Computed values

hydroxylated monoclinic ZrO2(-111), with 4.5 bridging OH per nm², surface Zr atom (bonded to 6 O, and to Cl of the adsorbate; 1.6 Å below the adsorbate-free surface's top heavy atom) beside the adsorbed product of the step O-H* + TaCl5 → O-TaCl4* + HCl, coverage 0.75 per nm²
functional: PBEsol ΔSCF on r2SCAN+rVV10 geometries
remark: its lab check passed, but had no case like this; its calibration, in a metal, may not carry over; the product may have lower forms; less sure for a transition metal in a compound
Zr 3d5/2 core-level binding energy (CLBE, from the surface's pre-adsorption vacuum level, aligned to one measured peak): 185.58 eV